crystal & space group & theory & longitudinal acoustic velocity (polycrystalline average) [km s⁻¹] & aggregate shear-wave velocity VS [km s⁻¹] & θD from elastic constants [K] \\
\hline
Au₄PtPdCa & I4̄m2 & PBEsol & 3.693 & 1.683 & 215.3 \\
GaTa₄Hf₄Si₃ & P2 & PBEsol & 5.135 & 3.059 & 391.7 \\
FeRhCo2 & I-4m2 & PBEsol & 5.568 & 3.153 & 462.5 \\
Al2B2PSbAs2 & P1 & PET-MAD-S 1.6 (machine-learned potential) & 6.034 & 3.576 & 444.0 \\